Computed values

[HSE06-D3(BJ)] (101) surface of α-cristobalite SiO2 with 4.9 Q³ silanols/nm², band of the bend of SH bonded to Hf (mixed with the torsion of OH bonded to Si; one mode per cell) at the reacting site after the step O-HfBr3* + H2S → O-HfBr2(SH)* + HBr (earlier: HfBr4 binds at O-H and loses Br as HBr), 1.6 nm² cell (remark: such values missed their lab check in r2SCAN+rVV10; the product may have lower forms): ν̃_harm = 620 1/cm